Calculated properties

AsIn, temperature: 600 | r2SCAN+rVV10 | largest principal value of the r2SCAN BTE lattice thermal conductivity tensor at 600 K 10.71 W/m·K | lattice contribution to the thermal conductivity at 600 K (directional average, single isotope per element, r2SCAN + BTE) 10.72 W/m·K | four-phonon scattering fraction for heat-carrying modes at 600 K from the Boltzmann transport equation with r2SCAN 34.9 % | phonon mean free path at 50% cumulative lattice thermal conductivity at 600 K (BTE, r2SCAN) 182.0 nm | κ_L along a at 600 K (BTE, r2SCAN) 10.71 W/m·K | b-axis lattice thermal conductivity at 600 K from the Boltzmann transport equation with r2SCAN 10.71 W/m·K
Co2La3Sn7 (Cmmm) | r2SCAN+rVV10 | net spin moment 0.11 Bohr magnetons per atom
BiKO5Sr2 (Immm), (001) face | r²SCAN | E_surf 0.90 J m-2
BF2KO3Zn2 (R32) | r²SCAN | atomic volume 12.9 A^3/atom
Ca5O6Zn (C2/m), element: Zn | PBEsol, harmonic | PBEsol frequency of the lowest zone-center optical mode (imaginary given as negative) 48 cm^-1 | PBEsol wavenumber of the highest mode at q = 0 with no LO-TO correction 486 cm^-1 | minimum phonon wavenumber over wave vectors that double the unit cell (DFT-PBEsol, negative when imaginary) 32 cm^-1 | most negative imaginary-mode wavenumber calculated with the PBEsol functional (0 if none) 0 cm^-1 | ω_max (PBEsol phonons) 559 cm^-1 | mean vibrational frequency calculated with the PBEsol functional 278 cm^-1
Sc2TaC2 (P3m1) | r²SCAN | heat of formation -0.56 eV atom⁻¹
Ir4RbSb12 (Im-3) | r²SCAN | volumetric mass density 9.21 g/cm3 | formation energy with respect to competing phases 17 meV/atom | E_coh 3.91 eV atom⁻¹ | electronic DOS g(E_F) 0.49 per eV per atom
orthorhombic LaScO3 (Pnma) | r²SCAN | κ_L along a at 300 K (BTE, r2SCAN) 4.71 W/m·K | b-axis lattice thermal conductivity at 300 K from the Boltzmann transport equation with r2SCAN 5.17 W/m·K | lattice thermal conductivity along the c axis at 300 K (BTE, r2SCAN) 5.51 W/m·K | phonon mean free path at 50% cumulative lattice thermal conductivity at 300 K (BTE, r2SCAN) 70.5 nm | lattice contribution to the thermal conductivity at 300 K (directional average, single isotope per element, r2SCAN + BTE) 5.14 W/m·K | four-phonon scattering fraction for heat-carrying modes at 300 K from the Boltzmann transport equation with r2SCAN 7.6 %
MoO3Y (Pnma) | Boltzmann equation in r2SCAN+U | wave-like tunneling fraction of the lattice thermal conductivity at 300 K from the Boltzmann transport equation with r2SCAN+U 29.49 % | mean fractional linewidth ⟨Γ/ω⟩ at T = 300 K from the r2SCAN+U phonon Boltzmann equation 6.48 %
kuksite (O14P2Pb3TeZn3) | r2SCANh | calculated bandgap energy 4.58 eV [measured: band gap = 4.9 eV (trigonal)]
MgAl2O4 spinel (Fd-3m) | r²SCAN | volumetric mass density 3.58 g/cm3 | formation energy with respect to competing phases -41 meV/atom | E_coh 6.15 eV atom⁻¹ [measured: density = 3.6 g/cm³ (spinel, 296 K), cohesive energy = 6.101 eV per atom]
MnGeF6 (Fm-3m), (100) surface | r2SCAN+U | ionisation energy 8.03 eV
Fe2La2S5 (Cmc2_1), (010) face | r²SCAN | ionisation energy 5.11 eV
Li4O5Te (P-1) | r²SCAN | volumetric mass density 4.29 g/cm3 | formation energy with respect to competing phases -45 meV/atom | E_coh 4.19 eV atom⁻¹
AlO4V (P-1) | r²SCAN | degree of cancellation of the positive thermal expansivity contribution by negative-γ phonon modes at T = 300 K (r2SCAN meta-GGA) 20 % | α_V/3 at 300 K (r2SCAN, full QHA) 2.9 10⁻⁶/K | r2SCAN thermal pressure coefficient between 300 and 1000 K 1.59 MPa/K
MgHgTe2 (I-42d), temperature: 300 | HSE06 | κ_L along the highest-κ_L direction (BTE, HSE06, 300 K) 1.21 W/m·K | mean lattice contribution to the thermal conductivity at 300 K with all elements monoisotopic (Boltzmann equation, HSE06) 1.21 W/m·K | relative contribution of four-phonon processes to the scattering of heat-carrying modes at 300 K, from the Boltzmann transport equation with HSE06 25.7 % | thermal-conductivity-weighted median phonon mean free path at 300 K from HSE06 BTE calculations 94.2 nm | BTE-calculated a-axis lattice thermal conductivity κ_L at T = 300 K at the HSE06 level 1.21 W/m·K | κ_L along b at 300 K (BTE, HSE06) 1.21 W/m·K